Calculated properties

## wurtzite Ga₀.₆₇Sc₀.₃₃N(0001) film sandwiched between C-terminated TaC(111) electrodes under short-circuit conditions, 8 cation planes in the film, cation-ordered with zigzag chains of the minority species, lattice mismatch taken up by straining the rock-salt TaC, sharp-interface monodomain model
PBEsol with a finer k-mesh on r2SCAN+rVV10 geometries results
remark: the same calculation in HSE06 missed its lab check
electron Schottky barrier height with polarization pointing away from the interface: 1.58 eV
Schottky barrier for electrons Φ_Bn (P toward the contact): 1.88 eV
depth of the valence-band maximum below the electrode Fermi level (P away from the interface): 1.48 eV
Schottky barrier for holes Φ_Bp (P toward the contact): 1.19 eV

## orthorhombic (Pca2_1) Hf₀.₅Zr₀.₅O₂(001) ferroelectric capacitor with Mo(110) electrodes at zero bias, thickness 8 cation planes, ordered alloy, bcc Mo electrodes strained onto the film, abrupt single-domain, P with respect to cubic fluorite, top interface with its first electrode layer replaced by W, P directed toward the top
PBEsol on r2SCAN+rVV10 geometries results
remark: the same calculation in HSE06 missed its lab check
electron Schottky barrier height with polarization pointing away from the interface: 1.32 eV
Schottky barrier for electrons Φ_Bn (P toward the contact): 1.73 eV
depth of the valence-band maximum below the electrode Fermi level (P away from the interface): 2.73 eV
Schottky barrier for holes Φ_Bp (P toward the contact): 2.32 eV

## a shorted capacitor of polar (Pca21) Hf0.5Zr0.5O2 (001) between W(110) electrodes, 8 cation planes thick, ordered alloy, bcc W strained to fit the film, abrupt single-domain model, polarization counted from cubic fluorite, with Zr in place of all the outermost cations at its top interface, polarized away from the top interface
RPBE on r2SCAN+rVV10 geometries results
remark: the same calculation in HSE06 missed its lab check
electron Schottky barrier height with polarization pointing away from the interface: 1.42 eV
Schottky barrier for electrons Φ_Bn (P toward the contact): 1.83 eV
depth of the valence-band maximum below the electrode Fermi level (P away from the interface): 2.75 eV
Schottky barrier for holes Φ_Bp (P toward the contact): 2.33 eV

## wurtzite Al₀.₆₇Sc₀.₃₃N(0001) thin-film capacitor with its top and bottom Pt(111) electrodes shorted together, 8 cation planes thick, ordered alloy with zigzag chains of the rarer cation, fcc Pt strained to fit the film, abrupt single-domain model, with Hf in place of all the outermost cations at its top interface, polarized toward the top interface
LDA on r2SCAN+rVV10 geometries results
remark: the same calculation in HSE06 missed its lab check
electron Schottky barrier height with polarization pointing away from the interface: 1.26 eV
Schottky barrier for electrons Φ_Bn (P toward the contact): 0.70 eV
depth of the valence-band maximum below the electrode Fermi level (P away from the interface): 1.24 eV
Schottky barrier for holes Φ_Bp (P toward the contact): 1.79 eV

## orthorhombic (Pca2_1) HfO₂(111) ferroelectric capacitor with Ru(0001) electrodes at zero bias, 6 cation planes thick, hcp Ru strained to fit the film, abrupt single-domain model, polarization counted from cubic fluorite, with 1/2 N added for each outermost cation at its top interface, polarized toward the top interface
r2SCAN+rVV10 results
remark: the same calculation in HSE06 missed its lab check
electron Schottky barrier height with polarization pointing away from the interface: 2.16 eV
Schottky barrier for electrons Φ_Bn (P toward the contact): 2.51 eV
depth of the valence-band maximum below the electrode Fermi level (P away from the interface): 2.82 eV
Schottky barrier for holes Φ_Bp (P toward the contact): 2.47 eV

## orthorhombic (Pca2_1) Hf₀.₅Zr₀.₅O₂(001) ferroelectric capacitor with N-terminated ZrN(111) electrodes at zero bias, thickness: 8 cation planes, alloy: ordered, electrodes: ZrN (B1) strained to the film, model: abrupt single-domain, P reference: cubic fluorite
TASK on r2SCAN+rVV10 geometries results
remark: the same calculation in HSE06 missed its lab check; the electrode is strained by up to 6.7%; an electrode reconstructed
electron Schottky barrier height with polarization pointing away from the interface: 0.86 eV
Schottky barrier for electrons Φ_Bn (P toward the contact): 1.37 eV
depth of the valence-band maximum below the electrode Fermi level (P away from the interface): 4.50 eV
Schottky barrier for holes Φ_Bp (P toward the contact): 4.00 eV

## metal-ferroelectric-metal stack of (001)-oriented P4mm PbTiO₃ and Fe(001) electrodes at zero bias, single-domain PbO-terminated slab, 17 cation layers thick, bcc Fe constrained to the slab's in-plane lattice, abrupt contacts
RPBE on r2SCAN+rVV10 geometries results
remark: the same calculation in HSE06 missed its lab check; carriers spilled into the film in r2SCAN+rVV10, so barriers and fields reflect a pinned band edge, not the interface; electrons in the film probably pin an interface's barrier
electron Schottky barrier height with polarization pointing away from the interface: 0.60 eV
Schottky barrier for electrons Φ_Bn (P toward the contact): -0.07 eV
depth of the valence-band maximum below the electrode Fermi level (P away from the interface): 1.15 eV
Schottky barrier for holes Φ_Bp (P toward the contact): 1.82 eV

## wurtzite Al₀.₆₇Sc₀.₃₃N(0001) thin-film capacitor with its top and bottom Mo(110) electrodes shorted together, 8 cation planes thick, ordered alloy with zigzag chains of the rarer cation, bcc Mo strained to fit the film, single domain, with Mg in place of all the outermost cations at its top interface, polarized away from the top interface
HSE06 band edges on the r2SCAN+rVV10 line-up results
remark: this method missed its lab check
electron Schottky barrier height with polarization pointing away from the interface: 2.01 eV
Schottky barrier for electrons Φ_Bn (P toward the contact): 1.66 eV
depth of the valence-band maximum below the electrode Fermi level (P away from the interface): 2.09 eV
Schottky barrier for holes Φ_Bp (P toward the contact): 2.45 eV

## a shorted capacitor of polar (Pca21) HfO2 (001) between W(110) electrodes, 8 cation planes thick, bcc W strained to fit the film, abrupt single-domain model, polarization counted from cubic fluorite, with 1/2 O added and 1/2 H added for each outermost cation at its top interface, polarized toward the top interface
RPBE on r2SCAN+rVV10 geometries results
remark: the same calculation in HSE06 missed its lab check
electron Schottky barrier height with polarization pointing away from the interface: 1.67 eV
Schottky barrier for electrons Φ_Bn (P toward the contact): 1.93 eV
depth of the valence-band maximum below the electrode Fermi level (P away from the interface): 2.90 eV
Schottky barrier for holes Φ_Bp (P toward the contact): 2.63 eV

## wurtzite Al₀.₈₆B₀.₁₄N(0001) thin-film capacitor with its top and bottom Rh(111) electrodes shorted together, t_FE = 8 cation layers, ordered alloy (minority-cation zigzag chains), Rh (fcc) strained to the FE, abrupt interfaces, single domain
r2SCAN+rVV10 results
remark: the same calculation in HSE06 missed its lab check
electron Schottky barrier height with polarization pointing away from the interface: 3.73 eV
Schottky barrier for electrons Φ_Bn (P toward the contact): 2.82 eV
depth of the valence-band maximum below the electrode Fermi level (P away from the interface): 1.32 eV
Schottky barrier for holes Φ_Bp (P toward the contact): 2.23 eV

## a shorted capacitor of polar (Pca21) Hf0.5Zr0.5O2 (111) between Ru(0001) electrodes, 6 cation planes thick, ordered alloy, hcp Ru strained to fit the film, abrupt single-domain model, polarization counted from cubic fluorite, with Mg in place of all the outermost cations and 1 O removed for each outermost cation at its top interface, polarized away from the top interface
PBEsol with a finer k-mesh on r2SCAN+rVV10 geometries results
remark: the same calculation in HSE06 missed its lab check
electron Schottky barrier height with polarization pointing away from the interface: 2.56 eV
Schottky barrier for electrons Φ_Bn (P toward the contact): 1.69 eV
depth of the valence-band maximum below the electrode Fermi level (P away from the interface): 1.44 eV
Schottky barrier for holes Φ_Bp (P toward the contact): 2.31 eV

## Al(111)/Al₀.₆₇Sc₀.₃₃N(0001)/Mo(110) capacitor, listed top to bottom, with wurtzite Al₀.₆₇Sc₀.₃₃N, short-circuited, 8 cation planes thick, ordered alloy with zigzag chains of the rarer cation, bcc Mo and fcc Al strained to fit the film, abrupt single-domain model, polarized toward the top interface
RPBE on r2SCAN+rVV10 geometries results
remark: the same calculation in HSE06 missed its lab check
electron Schottky barrier height with polarization pointing away from the interface: 0.88 eV
Schottky barrier for electrons Φ_Bn (P toward the contact): 0.95 eV
depth of the valence-band maximum below the electrode Fermi level (P away from the interface): 2.08 eV
Schottky barrier for holes Φ_Bp (P toward the contact): 2.01 eV

## orthorhombic (Pca2_1) Hf₀.₅Zr₀.₅O₂(001) ferroelectric capacitor with Ti-terminated TiN(111) electrodes at zero bias, 8 cation planes thick, ordered alloy, rock-salt TiN strained to fit the film, abrupt single-domain model, polarization counted from cubic fluorite, with La in place of all the outermost cations and 1/2 O removed for each outermost cation at its top interface, polarized away from the top interface
HSE06 band edges on the r2SCAN+rVV10 line-up results
remark: this method missed its lab check; the film became distorted at an interface
electron Schottky barrier height with polarization pointing away from the interface: 2.21 eV
Schottky barrier for electrons Φ_Bn (P toward the contact): 0.77 eV
depth of the valence-band maximum below the electrode Fermi level (P away from the interface): 3.54 eV
Schottky barrier for holes Φ_Bp (P toward the contact): 4.98 eV

## a shorted capacitor of wurtzite GaN (0001) between LaO-ended LaNiO3(001) electrodes, 8 cation planes thick, cubic perovskite LaNiO3 strained to fit the film, single domain
r2SCAN+rVV10 results
remark: the same calculation in HSE06 missed its lab check; an electrode reconstructed; an interface reacted; in GaN, electron barriers came out too high and hole barriers too low
electron Schottky barrier height with polarization pointing away from the interface: 1.51 eV
Schottky barrier for electrons Φ_Bn (P toward the contact): 0.60 eV
depth of the valence-band maximum below the electrode Fermi level (P away from the interface): 0.82 eV
Schottky barrier for holes Φ_Bp (P toward the contact): 1.74 eV

## orthorhombic (Pca2_1) ZrO₂(001) ferroelectric capacitor with Pd(111) electrodes at zero bias, 8 cation layers thick, fcc Pd strained to match the film, abrupt interfaces, single domain, polarization referenced to cubic fluorite
LDA on r2SCAN+rVV10 geometries results
remark: the same calculation in HSE06 missed its lab check; the electrode is strained by up to 5.9%
electron Schottky barrier height with polarization pointing away from the interface: 1.84 eV
Schottky barrier for electrons Φ_Bn (P toward the contact): 2.48 eV
depth of the valence-band maximum below the electrode Fermi level (P away from the interface): 1.95 eV
Schottky barrier for holes Φ_Bp (P toward the contact): 1.31 eV

## ferroelectric orthorhombic (Pca2_1) Hf₀.₅Zr₀.₅O₂(111) sandwiched between short-circuited Pt(111) electrodes, 6 cation planes thick, ordered alloy, fcc Pt strained to fit the film, abrupt single-domain model, polarization counted from cubic fluorite, with W in place of all the outermost cations and 1 O added for each outermost cation at its top interface, polarized away from the top interface
LDA on r2SCAN+rVV10 geometries results
remark: the same calculation in HSE06 missed its lab check; an electrode reconstructed; sensitive to spin; the film became distorted at an interface
electron Schottky barrier height with polarization pointing away from the interface: 1.92 eV
Schottky barrier for electrons Φ_Bn (P toward the contact): 2.01 eV
depth of the valence-band maximum below the electrode Fermi level (P away from the interface): 2.03 eV
Schottky barrier for holes Φ_Bp (P toward the contact): 1.95 eV